First-principles data

* bixbyite diindium trioxide, Al_In–Al_In center, charge +1, spin 1/2, on the In site with 6 O at a mean 2.18 Å and the In site with 6 O at a mean 2.19 Å, about C1 symmetry, nucleus: In with 6 O at 2.13 to 2.25 Å, 3.88 Å from the atom with the most spin: PBEsol on HSE06 geometries (remark: the isotropic part lacks core polarization) ¹¹⁵In isotropic hyperfine constant -50.0 MHz, ¹¹⁵In anisotropic HF coupling A_aniso (A∥ = A_iso + 2A_aniso) 2.25 MHz